transition-state theory on rev-vdW-DF2//r²SCAN+rVV10 gives the reaction Ru(EtCp)2 → C14H17Ru* + H* (by C-H scission; Ru(EtCp)2 = bis(ethylcyclopentadienyl)ruthenium) at a full inhibitor layer of aniline (bound by aniline → C6H6N* + ½ H2; 3.3 per nm²) on clean Ru(10-10) (0.92 nm² periodic slab, gas held at 10 Pa) (remark: not checked against measurements; its electronic state is in doubt; r2SCAN+rVV10's magnetism here may be an artefact; the inhibitors move aside, over an unknown barrier; with estimated vibrations) a base-10 logarithm of the reverse rate coefficient in s⁻¹ at 250 °C of 9.5 and a log10 of the reaction probability per surface collision at 250 °C of -15.5.
transition-state theory on r²SCAN+rVV10 predicts that the reaction MoCl5 → MoCl4* + Cl* at a full inhibitor layer of phenylphosphonic acid (bound by PhPO3H2 → PC6H6O3* + ½ H2; 4.5 per nm²), less one molecule per cell, on TiN(100) (clean surface) (1.78 nm² periodic slab, gas held at 10 Pa) (remark: not checked against measurements; a product has no bond to the surface, and might desorb; each molecule is taken to wait as the bound ion; from a constrained structure, not a true saddle; the top may be a constrained point on the way into the layer; with estimated vibrations) has a base-10 logarithm of the reverse rate coefficient in s⁻¹ at 400 °C of 6.6.